DFT results

| Crystal | System | Theory | Remark | Result |
|---|---|---|---|---|
| HNMe2 adsorbed on hydroxylated bixbyite In2O3(111), with 3.4 bridging OH per nm² | coverage 0.56 per nm², intact | RPBE-D3//r2SCAN+rVV10 | not checked against measurements | adsorbate binding energy Eb (more negative = stronger binding) -1.11 eV |
| the gas-phase reaction TiI4 → TiI3 + I | - | rev-vdW-DF2//PBE0-D3(BJ) | not checked against measurements | ΔrH(298 K) 278.6 kJ mol⁻¹ |
| silicon nitride (Si3N4) | recoil event initiated on the nitrogen sublattice, one simulation in a 182-atom β-Si3N4 cell at 0 K, 24.8 eV transferred to an atom outside the threefold axes with 3 bonds to Si, momentum directed along [0.21 -0.78 0.57 1], 27° from the direction of a bonded neighbour, Si atom at forward distance 1.5 Å and lateral offset 0.8 Å | r2SCAN molecular dynamics | - | time of maximum potential energy 53.6 fs; recoil atom displacement at peak potential energy 2.37 Å; closest approach between any two nitrogen atoms in the cell 1.34 Å; N–Si distance of closest approach in the simulation cell 1.21 Å; closest approach between any two silicon atoms in the cell 2.42 Å |
| gaseous TiF3Cl | name: chlorotrifluorotitanium | ωB97M-V//ωB97X-D3(BJ) | - | vertical IP 12.71 eV |